First-principles data

With r2SCAN molecular dynamics, we obtain for one impact of a neutral 25 eV Xe atom on clean Si(100)-p(2×2) with buckled dimers (incident perpendicular to a 0 K slab, targeted 0.1 Å from the uppermost Si atom, undeflected path passing 0.10 Å from a top Si atom and 1.82 Å from one 1.4 Å below the top, at the instant of peak force on the projectile) (remark: the slab is thin for this impact; one trajectory, not a mean) a depth of the projectile (below the host's highest atom, negative above it) of -1.48 Å.
With PBEsol, we obtain for polar orthorhombic (Pca21) Hf0.5Zr0.5O2 with Mg on 6.25% of the cation sites and Ta on 12.5% of the cation sites (stress-free, one quasi-random Hf13Zr13Ta4Mg2O64 cell) (remark: not checked against measurements) a Hill bulk modulus of 199 GPa and a Hill shear modulus of 102 GPa.
Calculations on Ag at the Σ5 (210)[001] symmetric tilt grain boundary in bcc W (substituting for W 0.4 Å from the boundary plane, one solute atom per 0.90 nm²) with r²SCAN (remark: this method missed its lab check) yield a segregation energy from a substitutional site in bulk W (negative if bound) of -1.09 eV.
With HSE06 ΔSCF on r2SCAN+rVV10 geometries, we obtain for a surface F atom (bonded to Al, and to Hf of the adsorbate; 0.1 Å below the adsorbate-free surface's top heavy atom; F-Al 1.75 Å, F-adsorbate Hf 2.12 Å) beside reacted HfCl4 (split into Cl3Hf (on F) and Cl (on Al)) on fluorinated α-Al2O3(1-102), with 8.2 terminal F and 8.2 bridging F per nm² (coverage 0.82 per nm²) (remark: its lab check passed, but had no case like this; the surface is metastable, as it has a lower form; other products may be lower) a core-level F 1s binding energy (from the vacuum level of the adsorbate-free surface, calibrated to one measured line) of 695.87 eV.
With r²SCAN, we obtain for a Zn atom (bonded to 4 O; 3.37 Å from the defect) at interstitial H (charge -1; as H on metal; nearest metals In at 1.8 Å, Zn at 1.8 Å, Zn at 2.8 Å, Zn at 2.9 Å and Zn at 3.0 Å) in a-InZnO (In:Zn = 1:5) (remark: not checked against measurements; a learned potential made the glass; usually not the lowest form at this charge; without the cell's charged background, about 0.2 eV higher per unit of positive charge; with the core hole its sign may differ) an initial-state Zn 1s binding-energy shift (relative to its element's mean in the defect-free film) of -0.29 eV and an initial-state Zn 1s binding-energy shift (relative to the same atom without the defect) of -0.16 eV.
Calculations on the band of the Si-O stretch of OH bonded to Si (mixed with the motion of the slab's own bonds; 3 modes per cell) at the reacting site after the step O-H* + HfBr4 → O-HfBr3* + HBr on α-cristobalite SiO2(101) surface with 4.9 single silanol groups per nm² (supercell cross-section 1.6 nm²) with r2SCAN+rVV10 (remark: such values missed their lab check in r2SCAN+rVV10; the product may have lower forms) yield a harmonic wavenumber of the band's lowest mode of 930 cm-1, a harmonic wavenumber of the band's highest mode of 988 cm-1, a harmonic wavenumber (as seen by a field normal to the surface) of 946 cm-1 and a harmonic wavenumber (as seen by a field parallel to the surface) of 977 cm-1.
With DD-RSH-CAM, we obtain for substitutional vanadium on the gallium site in luzonite Ga0.75Al0.25As (alloy with ordered site occupancies) (remark: less sure for a partly filled d or f shell; this method missed its lab check) a transition level above valence band (0/-1) of 1.21 eV and a transition level below conduction band (0/-1) of 0.69 eV.
With r²SCAN, we obtain for Fe on Hf's site in HfSiO4 (I41/amd) (in its lowest form at each charge) (remark: the supercell may bias an open shell's anisotropy; not checked against measurements) a lowest principal value of the elastic dipole (positive if it expands the crystal) (charge -2, Fermi level at the valence band top) of 5.0 eV, a middle principal value of the elastic dipole (positive if it expands the crystal) (charge -2, Fermi level at the valence band top) of 5.0 eV and a highest principal value of the elastic dipole (positive if it expands the crystal) (charge -2, Fermi level at the valence band top) of 9.4 eV.